Simulation summary

When AgAlO$_2$ (space group Pna2$_1$) (-2.4% biaxial strain in the (001) plane) is calculated with r²SCAN, the min. optical phonon freq. at Γ (imag. as negative) is 53.53 1/cm, the mean electronic dielectric constant ε$_∞$ is 3.917 and the direction-averaged n(0) is 1.979.